According to DFT (r2SCAN), Ni on Al's site in InAl7N8 (Cm) (an ordered alloy, on the 2a site with 4 N neighbours at a mean 1.91 Å) has a shortest Ni–N bond length, q = -1 of 2.01 Å, a displacement of Ni from the lattice site in charge state -1 of 0.03 Å, a shortest Ni–N bond length, q = -2 of 1.99 Å and a displacement of Ni from the lattice site in charge state -2 of 0.37 Å.